Simulation summary

KNiBr3 (Pnma) by r²SCAN+U+rVV10 -> volume 26.0 Å³/atom
Sc2Zr11Al3 (I4/mmm) by DFT (r2SCAN) -> volume 21.7 Å³/atom